Computed values

Pt3B in Imma
functional: r²SCAN
shear modulus μ: 37 GPa
Young's modulus E: 103 GPa

α-LiGaO2 in R-3m
functional: PBE
shear modulus μ: 73 GPa
Young's modulus E: 182 GPa

Ir3Se8 in R-3
functional: r²SCAN
shear modulus μ: 63 GPa
Young's modulus E: 155 GPa

tetragonal PdCu2Au2 in I4/mmm, #139
functional: r²SCAN
shear modulus μ: 32 GPa
Young's modulus E: 91 GPa

Li2EuSn in Fm-3m
functional: r2SCAN+rVV10
shear modulus μ: 30.5 GPa
Young's modulus E: 71.7 GPa

LaFe2As2 in I4/mmm
functional: r²SCAN
shear modulus μ: 38 GPa
Young's modulus E: 100 GPa

tetragonal YPd2Si2 in P4/nmm, #129
functional: r²SCAN
shear modulus μ: 45 GPa
Young's modulus E: 123 GPa

tetragonal Ba2NiF6 in I4/mmm, #139
functional: r²SCAN
shear modulus μ: 34 GPa
Young's modulus E: 88 GPa

CoZnGe in P4/nmm
functional: r²SCAN
shear modulus μ: 60 GPa
Young's modulus E: 156 GPa

FeNbO4 in C2/m
functional: r2SCAN+U
shear modulus μ: 61.4 GPa
Young's modulus E: 165 GPa

cubic Zr3Ta5V16 in P-43m, #215
functional: r²SCAN
shear modulus μ: 15 GPa
Young's modulus E: 43 GPa

orthorhombic SrCuScSe3 in Cmcm, #63
functional: r2SCAN+rVV10
shear modulus μ: 31 GPa
Young's modulus E: 80 GPa

orthorhombic Ho2ThAsSe2 in Immm, #71
functional: r²SCAN
shear modulus μ: 42 GPa
Young's modulus E: 108 GPa

monoclinic FeTaO4 in P2/c, #13
functional: r²SCAN
shear modulus μ: 86 GPa
Young's modulus E: 226 GPa

trigonal TaMoC in P3m1, #156, no spin
functional: r²SCAN
shear modulus μ: 158 GPa
Young's modulus E: 398 GPa

tetragonal Rb2TeO4 in I4/mmm, #139
functional: r²SCAN
shear modulus μ: 38 GPa
Young's modulus E: 94 GPa